Simulation summary

We ran HSE06 on neutral antisite Pd on the Sc sublattice (Pd$_{Sc}$) (next to 12 Cu and 4 Sc) in Sc$_3$PdCu$_8$ [P3m1] (36-site supercell) and found that its density of states within about 0.4 eV of the Fermi energy is 0.446 states/eV per atom.
When Co replacing Ni (Co$_{Ni}$) in LaNi$_2$Ga [R-3m] (substitution level 1/16) is calculated with LDA, the density of states within about 0.4 eV of the Fermi energy is 0.745 states/eV per atom.
We ran optB88-vdW on Ti$_3$Se [Pm-3n] and found that its density of states within about 0.4 eV of the Fermi energy is 1.354 states/eV per atom.
When Sn replacing Al (Sn$_{Al}$) (next to 6 Al, 3 Ta and 3 Zr) in Zr$_3$Ta$_3$Al$_2$C$_4$ [P3m1] (substitution level 1/6) is calculated with optB88-vdW, the density of states within about 0.4 eV of the Fermi energy is 0.321 states/eV per atom.
When P substituting for Se (site 1 of 4) in VSnS2Se2 [Pm] (25% P) is calculated with rVV10, the density of states within about 0.4 eV of the Fermi energy is 0.532 states/eV per atom, the spin polarization near the Fermi level is 19.59 %, the total magnetic moment per cell is 0.689 μB and the largest atomic spin magnetic moment is 0.731 μB.
We ran PBEsol on Ti replacing W (Ti$_{W}$) (next to 4 Ag, 4 Al and 4 Cu) in W$_2$Ag$_2$CuAl$_3$ [P4mm] (substitution level 1/8) and found that its density of states within about 0.4 eV of the Fermi energy is 0.637 states/eV per atom.
We ran r2SCAN+SOC on a neutral Y vacancy in Y4ZrN5 [I4/m] (30-atom cell) and found that its density of states within about 0.4 eV of the Fermi energy is 0.015 states/eV per atom.
When Mo substituting for Fe (next to 4 Fe and 8 Ni) in Fe5Pt2PdNi2 [P4mm] (20% Mo) is calculated with LAK, the density of states within about 0.4 eV of the Fermi energy is 0.615 states/eV per atom, the spin polarization near the Fermi level is -43.76 %, the total magnetic moment per cell is 15.21 μB and the largest atomic spin magnetic moment is 3.292 μB.
We ran PBEsol on Ba$_6$Sr$_8$Ni [R-3] and found that its density of states within about 0.4 eV of the Fermi energy is 1.338 states/eV per atom, its arithmetic mean of the Voigt and Reuss shear moduli is 6.41 GPa, its isotropic Young's modulus in the Voigt–Reuss–Hill (VRH) scheme is 16.22 GPa, its C11 is 23.69 GPa, its C12 is 7.04 GPa and its C13 is 3.90 GPa.
When As replacing Ti (As$_{Ti}$) in Ti$_3$Sn [Pm-3m] (substitution level 1/24) is calculated with SG4, the density of states within about 0.4 eV of the Fermi energy is 1.374 states/eV per atom.
When Hf replacing Ti (Hf$_{Ti}$) in Zr$_3$Ti$_3$GeSi$_2$ [P31m] (substitution level 1/9) is calculated with HSE06, the density of states within about 0.4 eV of the Fermi energy is 0.474 states/eV per atom.
We ran PBEsol on Bi replacing Co (Bi$_{Co}$) in MnCoGe [P6$_3$/mmc] (substitution level 1/12) and found that its density of states within about 0.4 eV of the Fermi energy is 0.660 states/eV per atom, its spin polarization near the Fermi level is 0.60 % and its largest atomic spin magnetic moment is 2.844 μB.
We ran rev-vdW-DF2 on FeIn$_2$O$_4$ [I4$_1$/amd] and found that its density of states within about 0.4 eV of the Fermi energy is 0.444 states/eV per atom, its spin polarization near the Fermi level is -94.37 % and its largest atomic spin magnetic moment is 3.575 μB.
When a neutral Ni monovacancy (V$_{Ni}$) (site 1 of 4) in Sc$_3$Ni$_8$Sn [Cm] (36-site supercell) is calculated with r2SCAN+rVV10, the density of states within about 0.4 eV of the Fermi energy is 0.822 states/eV per atom.
We ran r2SCAN on Cr3Si-type Nb$_3$Al and found that its density of states within about 0.4 eV of the Fermi energy is 1.207 states/eV per atom.
When ZrMnGe [Pnma] is calculated with rev-vdW-DF2, the density of states within about 0.4 eV of the Fermi energy is 0.822 states/eV per atom, the spin polarization near the Fermi level is 8.79 % and the largest atomic spin magnetic moment is 1.838 μB.
When rock-salt CdTe [Fm-3m] is calculated with LDA, the density of states within about 0.4 eV of the Fermi energy is 0.529 states/eV per atom.
We ran SCAN+rVV10 on a neutral H interstitial in RhPd3 [Pm-3m] (32-atom cell) and found that its density of states within about 0.4 eV of the Fermi energy is 1.530 states/eV per atom.
When neutral antisite Cu on the Pd sublattice (Cu$_{Pd}$) (next to 2 Bi, 2 Cu and 8 Pd) in Pd$_6$CuBi [P4/mmm] (32-site supercell) is calculated with HSE06, the density of states within about 0.4 eV of the Fermi energy is 0.524 states/eV per atom.
We ran PBEsol on TaPd$_3$ [P2$_1$/m] and found that its density of states within about 0.4 eV of the Fermi energy is 0.435 states/eV per atom, its arithmetic mean of the Voigt and Reuss shear moduli is 91.74 GPa, its isotropic Young's modulus in the Voigt–Reuss–Hill (VRH) scheme is 243.9 GPa, its Poisson's ratio (Voigt–Reuss–Hill average) is 0.329, its longitudinal acoustic velocity (polycrystalline average) is 5.093 km s⁻¹ and its transverse wave speed c$_T$ in a polycrystalline solid is 2.570 km s⁻¹.
When a neutral Zn monovacancy (V$_{Zn}$) in Ti$_3$ZnC$_2$ [P6$_3$/mmc] (48-site supercell) is calculated with HSE06, the density of states within about 0.4 eV of the Fermi energy is 0.325 states/eV per atom.
We ran HSE06 on neutral antisite Zn on the Ga sublattice (Zn$_{Ga}$) in Mg$_3$ZnGa$_4$ [P-1] (32-site supercell) and found that its density of states within about 0.4 eV of the Fermi energy is 0.294 states/eV per atom.
When Ga replacing Al (Ga$_{Al}$) in FeAl [Pm-3m] (substitution level 1/16) is calculated with r2SCAN+rVV10 (remark: doubtful: the cells may be in different spin or electronic states, so their differences needn't come from the stated change), the density of states within about 0.4 eV of the Fermi energy is 0.624 states/eV per atom, the spin polarization near the Fermi level is -36.53 %, the total magnetic moment per cell is 10.9 μB and the largest atomic spin magnetic moment is 2.004 μB.
We ran PBEsol on neutral antisite Ga on the Ca sublattice (Ga$_{Ca}$) (next to 12 Ag and 4 Ca) in Ca$_3$Ag$_8$Ga [Cm] (36-site supercell) and found that its density of states within about 0.4 eV of the Fermi energy is 0.412 states/eV per atom.